Computed values

[rev-vdW-DF2] CH2C(C)C(CHC)CHCHCC* on Ru(10-11): net charge of the adsorbed species by Bader analysis = -1.89 e, work-function difference between the surface with and without the adsorbate, one adsorbate per 1.59 nm² = -0.61 eV, highest harmonic vibrational frequency of the adsorbate = 3105 1/cm
[ωB97M-V//ωB97X-D3(BJ)] gas-phase dissociative ionization e⁻ + SeMe(NCO) → SeMe + NCO⁺ + 2 e⁻ (remark: not checked against measurements): thermodynamic threshold energy at 0 K = 14.23 eV
[rev-vdW-DF2] reaction CuI* + Si(CH3)3* → Cu* + SiI(CH3)3* on Cu(111) (remark: this method missed its lab check; close to its periodic image, so may depend on the cell's size; the saddle is only one stage's, and another may be higher; DFT didn't follow the whole path): activation barrier with respect to the separately adsorbed reactants = 1.38 eV
[rev-vdW-DF2] reaction Sc(MeCp)3(g) + 3 Al(CH3CH(CH2)CH3)3(g) → Al3Sc(s) + 3 cyclo[C(CH2)CHCHCHCH](g) + 9 CH3C(CH2)CH3(g) + 6 H2(g) (remark: this method missed its lab check, putting depositions too far uphill): ΔE_rxn (electronic) = 11.64 eV, Gibbs reaction energy at 200 °C, all gases at 1 bar each = 0.11 eV, Gibbs reaction energy at 300 °C, all gases at 1 bar each = -1.92 eV, Gibbs reaction energy at 400 °C, all gases at 1 bar each = -3.95 eV
[ωB97X-D3(BJ)] gaseous GaMe(OH)2⁻, doublet, anion of: dihydroxo(methyl)gallium: Ga partial atomic charge (Hirshfeld) = 0.10 e, methyl ligand Hirshfeld charge q(Me) = -0.31 e, least positive Hirshfeld partial charge on a hydroxide ligand = -0.41 e, most positive Hirshfeld (stockholder) charge on a coordinated OH group = -0.39 e, Ga Hirshfeld spin population = 0.71, net Hirshfeld spin population (α − β) on Me = 0.13
[a mean-field microkinetic model on RPBE//rev-vdW-DF2 (worse than guessing on published processes)] thermal-mode ALD of Mo3Si, step 1 Mo(CO)6, step 2 SiH4, on the Si-terminated Mo3Si(110) growth surface, doses: 10 Pa for 2 s then 100 Pa for 10 s, with 5 s purges (remark: this model missed its lab check; growth from the precursor alone may be false; the model has no sink for the precursor's carbon, so any that stays limits growth; no growth of Mo3Si; that may be false, as this functional puts deposition too far uphill): net growth per cycle (GPC) of Mo at 400 °C = 0.00 atoms/nm², net growth per cycle (GPC) of Si at 400 °C = 0.00 atoms/nm²
[ωB97M-V/SMD//B3LYP-D4] second transition state in the aqueous cleavage of the Si-N bond of Si(OH)3-N(SiH3)2 (a cluster model of silicon nitride) by HF with acetic acid, 3 further explicit waters, etchant at 1 mol/L, its parts already together, associative path; at this point: 2 H transfers: WBI(Si–N_leaving) = 0.53, intrinsic atomic orbital (IAO) charge on the Si center = 1.85 e, partial charge on the leaving nitrogen from intrinsic atomic orbital analysis = -1.29 e
[rev-vdW-DF2] conversion of adsorbed C5H4Et and one O adatom into the adsorbates cyclo[C(CHCH3)CHCHCHCH] and OH on Mo(110) (remark: this method missed its lab check): activation barrier with respect to the separately adsorbed reactants = 1.12 eV